[r²SCAN] Pb2HfTiO6 [Fm-3m]: cell length a = 8.052 angstrom, theoretical density = 9.373 g cm⁻³, average nearest-neighbour interatomic distance = 2.150 angstrom, distance from lead to the closest atom in its first coordination shell = 2.847 angstrom, distance from Pb to its farthest first-shell neighbor = 2.847 angstrom
[PBEsol] BiNb2Ge2Sb [P4mm]: cell length a = 3.737 angstrom, c-axis lattice parameter = 8.282 angstrom, theoretical density = 9.501 g cm⁻³, average nearest-neighbour interatomic distance = 2.756 angstrom, distance from germanium to the closest atom in its first coordination shell = 2.643 angstrom, distance from Ge to its farthest first-shell neighbor = 2.739 angstrom